AgTi₇ (space group Fm3̄m) by LAK (remark: doubtful: it includes the strain energy of another functional's geometry) => ΔH_f 0.2 eV atom⁻¹
C8H8O2Se2 (space group P-1) by r2SCAN+D3(BJ) => ΔH_f -0.2 eV atom⁻¹